Simulation summary

formula, case, theory, remark, result
gas-phase reaction SiH3(iBu) → SiH3 + iBu, -, PBE0-D3(BJ), -, bond dissociation enthalpy at 298 K 341.1 kJ/mol; reaction entropy at 298 K and 1 bar 172 J/(mol K)
the gas-phase reaction AlH2(SiH3) → AlH2 + SiH3, -, ωB97M(2)//PBE0-D3(BJ), not checked against measurements, bond dissociation enthalpy at 298 K 291.6 kJ/mol
gas-phase reaction GeCl4(thf) → GeCl4 + THF, thf: tetrahydrofuran, r2SCAN-D4//PBE0-D3(BJ), not checked against measurements; a ligand is only loosely held, bond dissociation enthalpy at 298 K 14.3 kJ/mol
gas-phase reaction Mg(acnac)2 → Mg(acnac) + acnac, acnac: 4-methylamino-3-penten-2-onato, PBE0-D3(BJ), not checked against measurements, bond dissociation enthalpy at 298 K 474.6 kJ/mol; reaction entropy at 298 K and 1 bar 211 J/(mol K)